Ir2Si(010) surface in #62, 8.0 Å thick film by HSE06 -> work function 5.09 eV